DFT (PBEsol) predicts that a tin atom occupying a lead lattice site in PbAu2Yb2 in P4/mbm, No. 127 (substituted fraction x = 1/6) has an energy of substitution of -0.32 eV.

DFT (PBEsol) gives Ga substituting for Cd (next to 1 S and 3 Te) in Cd3Zn5S2Te6 in Cm (1 in 6) an energy of substitution of 0.66 eV.

hybrid DFT (HSE06) gives a cobalt atom occupying a copper lattice site in černýite (SnCdCu2S4) (substituted fraction x = 1/8) (remark: doubtful: it includes the strain energy of another functional's geometry) an energy of substitution of 0.37 eV.

BEEF-vdW gives a tantalum atom occupying a calcium lattice site (11-fold site) in AuCa2Ge2 in C2/m, No. 12 (substituted fraction x = 1/12) (remark: doubtful: it includes the strain energy of another functional's geometry) an energy of substitution of 3.24 eV.

DFT (PBEsol) predicts that a chlorine atom occupying a gallium lattice site in Ga2Te5 in I4/m, No. 87 (substituted fraction x = 1/8) has an energy of substitution of 1.79 eV.

hybrid DFT (HSE06) gives a zinc atom occupying a copper lattice site (5-fold site) in Sn4InCu3Sr2 in P-4m2, No. 115 (substituted fraction x = 1/12) an energy of substitution of -0.01 eV.

DFT (PBEsol) gives a germanium atom occupying a cadmium lattice site in rock-salt CdS (substituted fraction x = 1/27) (remark: doubtful) an energy of substitution of 0.10 eV.

OFR2 predicts that a tungsten atom occupying a zirconium lattice site in Pd7ZrAs2 in I4/mmm, No. 139 (substituted fraction x = 1/5) (remark: doubtful: it includes the strain energy of another functional's geometry) has an energy of substitution of 3.85 eV.

r²SCAN+rVV10 gives an iron atom occupying a platinum lattice site in PtHfSc in Pnma, No. 62 (substituted fraction x = 1/8) an energy of substitution of 3.17 eV.

DFT (r2SCAN) gives Sn substituting for Zn (site 2 of 2) in Ti12AgZn3 in P4/mmm (1 in 6) an energy of substitution of -0.89 eV.

DFT (PBEsol) gives tantalum on a lattice site in fcc Ni (substituted fraction x = 1/27) an energy of substitution of -1.13 eV.

DFT (r2SCAN) predicts that a tellurium atom occupying a selenium lattice site in Co2CsSe2 in I4/mmm, No. 139 (substituted fraction x = 1/10) (remark: doubtful) has an energy of substitution of 0.63 eV.

SevenNet-0+D3(BJ) (machine-learned potential) gives Se substituting for O (site 5 of 5) in monoclinic Y2O3 in C2/m (1 in 18) an energy of substitution of 4.05 eV.

r²SCAN+rVV10 gives a germanium atom occupying a tin lattice site in thoreaulite (SnTa2O6) (substituted fraction x = 1/4) an energy of substitution of 0.58 eV.

DFT (r2SCAN) predicts that a sodium atom occupying a copper lattice site (site 1 of 2) in famatinite Cu3SbS4 (substituted fraction x = 1/12) has an energy of substitution of -1.09 eV.

rVV10 predicts that a chlorine atom occupying a sulfur lattice site (site 4 of 5) in Ge4Sb4S5Te5 in P1, No. 1 (substituted fraction x = 1/10) has an energy of substitution of -0.28 eV.

PET-OMAD-S (machine-learned potential) gives Bi substituting for As (next to 4 Ga) in Ga4BAs5 in I-4 (1 in 15) an energy of substitution of 1.32 eV.

DFT (r2SCAN) gives In substituting for Ti in Ti2Pd3 in C2/m (1 in 12) an energy of substitution of -0.03 eV.

MACE-MPA-0 (machine-learned potential) gives a nitrogen atom occupying a carbon lattice site (next to 6 Zr) in ZrTaCSn in P-3m1, No. 164 (substituted fraction x = 1/8) an energy of substitution of -1.40 eV.

rev-vdW-DF2 predicts that a tantalum atom occupying a scandium lattice site in Pt2RhSc in P4/mmm, No. 123 (substituted fraction x = 1/8) (remark: doubtful: it includes the strain energy of another functional's geometry) has an energy of substitution of 0.41 eV.

DFT (PBEsol) gives a chlorine atom occupying an arsenic lattice site in zinc-blende GaAs (substituted fraction x = 1/27) (remark: doubtful) an energy of substitution of 0.85 eV.

DFT (r2SCAN) predicts that a rubidium atom occupying a potassium lattice site (site 2 of 2) in HfCaK2Se4 in P2/m, No. 10 (substituted fraction x = 1/8) has an energy of substitution of 0.24 eV.

MACE-MPA-0 (machine-learned potential) predicts that a silicon atom occupying a germanium lattice site in Cr3GeC in Cmcm, No. 63 (substituted fraction x = 1/6) has an energy of substitution of -0.51 eV.

DFT (PBEsol) gives a tin atom occupying a lead lattice site in tetragonal TiPbO3 (substituted fraction x = 1/8) an energy of substitution of 0.09 eV.